First-principles data

scalar-relativistic r2SCAN predicts that a neutral Ru atom interacting with a neutral Sb atom in vacuum (for the lowest state found, signed by the polarity of the antimony end) has a dipole moment at a separation of 0.8 Å of 2.21 D, a dipole moment at a separation of 0.9 Å of 0.92 D, a dipole moment at a separation of 1 Å of 0.73 D, a dipole moment at a separation of 1.1 Å of 0.73 D, a dipole moment at a separation of 1.2 Å of 0.37 D and a dipole moment at a separation of 1.3 Å of 0.61 D.
scalar-relativistic r2SCAN predicts that a neutral K atom interacting with a neutral Hf atom in vacuum (for the lowest state found, signed by the polarity of the hafnium end) has a dipole moment at a separation of 2.2 Å of -5.26 D, a dipole moment at a separation of 2.4 Å of -5.92 D, a dipole moment at a separation of 2.6 Å of -6.29 D, a dipole moment at a separation of 2.8 Å of -6.59 D and a dipole moment at a separation of 3 Å of -6.93 D.
ωB97X-D3(BJ) predicts that gaseous WO2(C2H5)Cl has a permanent dipole moment of 3.32 D.
scalar-relativistic r2SCAN gives an isolated pair of neutral Zr and Hg atoms (lowest electronic state found, positive if the Hg end is positive) a dipole moment at a separation of 0.35 Å of -0.90 D, a dipole moment at a separation of 0.4 Å of -5.13 D, a dipole moment at a separation of 0.45 Å of -1.62 D, a dipole moment at a separation of 0.5 Å of -2.23 D, a dipole moment at a separation of 0.6 Å of -5.77 D and a dipole moment at a separation of 0.7 Å of -5.29 D.
ωB97M-V without VV10//ωB97X-D3(BJ) gives gaseous O2CH (name: the neutral radical of the formato ligand) a total dipole moment of 1.89 D.
scalar-relativistic r2SCAN gives a neutral Cl atom interacting with a neutral Br atom in vacuum (for the lowest state found, signed by the polarity of the bromine end) a dipole moment at a separation of 0.5 Å of 0.59 D, a dipole moment at a separation of 0.6 Å of 0.57 D, a dipole moment at a separation of 0.7 Å of 0.80 D, a dipole moment at a separation of 0.8 Å of -0.12 D, a dipole moment at a separation of 0.9 Å of -0.27 D and a dipole moment at a separation of 1 Å of -0.44 D.
PBE0-D3(BJ) gives gaseous BF3(py) (py: pyridine) a total dipole moment of 8.12 D, an E$_{HOMO}$ of -8.93 eV, a calculated E$_{gap}$ (HOMO-LUMO) of 6.58 eV, a zero-point vibrational energy (ZPVE) of 274.8 kJ/mol, a standard molar entropy at 298 K of 388 J/(mol K) and a harmonic vibrational frequency of the most intense IR band of 899 cm⁻¹.
PBE0-D3(BJ) gives gaseous GaMe2(iBu) a total dipole moment of 0.15 D, an E$_{HOMO}$ of -7.01 eV, a calculated E$_{gap}$ (HOMO-LUMO) of 6.50 eV, a zero-point vibrational energy (ZPVE) of 504.0 kJ/mol, a standard molar entropy at 298 K of 457 J/(mol K) and a harmonic vibrational frequency of the most intense IR band of 3113 cm⁻¹.
ωB97X-D3(BJ) gives gaseous Hf(CH2SiH2CH2SiH2Cl)CpCl2 a permanent dipole moment of 2.52 D.
PBE0-D3(BJ) gives gaseous SeCl(NHtBu) a total dipole moment of 3.19 D, an E$_{HOMO}$ of -6.53 eV, a calculated E$_{gap}$ (HOMO-LUMO) of 4.87 eV, a zero-point vibrational energy (ZPVE) of 367.8 kJ/mol, a standard molar entropy at 298 K of 409 J/(mol K) and a harmonic vibrational frequency of the most intense IR band of 584 cm⁻¹.
ωB97M-V without VV10//ωB97X-D3(BJ) gives gaseous SiCl2(OH)2 (name: dichlorodihydroxysilane) a total dipole moment of 0.45 D.
scalar-relativistic r2SCAN gives a neutral O atom interacting with a neutral Hf atom in vacuum (for the lowest state found, signed by the polarity of the hafnium end) a dipole moment at a separation of 1.1 Å of -2.68 D, a dipole moment at a separation of 1.2 Å of -1.42 D, a dipole moment at a separation of 1.3 Å of -0.21 D, a dipole moment at a separation of 1.4 Å of 0.87 D and a dipole moment at a separation of 1.5 Å of 1.84 D.
ωB97M-V without VV10//ωB97X-D3(BJ) predicts that gaseous SnF4(OH2) (name: aquatetrafluorotin) has a total dipole moment of 5.06 D.
ωB97M-V without VV10//ωB97X-D3(BJ) predicts that gaseous Ru(Me-amd) (name: (N,N'-dimethylacetamidinato)ruthenium) (remark: a ground state's spin is unsure) has a total dipole moment of 0.09 D.
ωB97M-V without VV10//ωB97X-D3(BJ) gives gaseous Mn(OAc)2 (name: bis(acetato)manganese) a total dipole moment of 0.12 D.
PBE0-D3(BJ) gives gaseous AlEt a total dipole moment of 0.82 D, an E$_{HOMO}$ of -5.45 eV, a calculated E$_{gap}$ (HOMO-LUMO) of 3.98 eV, a zero-point vibrational energy (ZPVE) of 164.8 kJ/mol, a standard molar entropy at 298 K of 289 J/(mol K) and a harmonic vibrational frequency of the most intense IR band of 3087 cm⁻¹.